DFT results

| crystal | space group | system | functional | vacuum work function [eV] |
|---|---|---|---|---|
| hexagonal La2Au2SnAs | P-6m2 | (11-20) surface, slab thickness = 4.7 Å | DFT-PBE | 3.94 |